First-principles data

Task: estimate the HSE result for Re on Hf's site beside a vacancy of S in free-standing monolayer 1T-HfS2 (remark: a hybrid suits the metal reservoir poorly; a lower bound, as the guest's own compounds aren't counted; not checked against measurements).
Answer: formation energy when neutral (Hf-rich, with Re from hcp Re) 4.94 eV and formation energy when neutral (S-rich, with Re from hcp Re) 2.28 eV

Task: estimate the r2SCAN+rVV10 result for an adatom of S on free-standing monolayer 2H-MoSe2 (remark: not checked against measurements).
Answer: formation energy when neutral (from α-S) 1.31 eV